DFT results

| Formula | System | Functional | Result |
|---|---|---|---|
| intermediate in the aqueous cleavage of the In-O bond of In(OH)2(H2O)-OIn(OH)2(H2O) (a cluster model of In2O3) by HF2⁻ with NH4⁺ | 3 further explicit waters, etchant at 1 mol/L, its parts already together, a path on which the metal first binds the new group; at this point: with the bond whole and a new group other than water on the metal | ωB97M-V/SMD//B3LYP-D4 | Wiberg bond index of the In–O bond to the leaving group 0.38; charge of the central In in Knizia's intrinsic atomic orbital scheme 1.59 e; IAO partial charge of the leaving oxygen atom -0.90 e; Wiberg bond order (WBO) of the new indium–fluorine bond 0.35 |
| first transition state in the aqueous cleavage of the In-O bond of In(OH)2(H2O)-OSn(OH)3 (a cluster model of an oxide of In, Ga, Zn or Sn, such as IGZO or ITO) by H3PO4 | 3 further explicit waters, etchant at 1 mol/L, a path on which the metal first binds the new group; at this point: In-O forms | ωB97M-V/SMD//B3LYP-D4 | Wiberg bond index of the In–O bond to the leaving group 0.34; charge of the central In in Knizia's intrinsic atomic orbital scheme 1.64 e; IAO partial charge of the leaving oxygen atom -0.84 e; Wiberg bond index (WBI) for the incipient In–O bond 0.08 |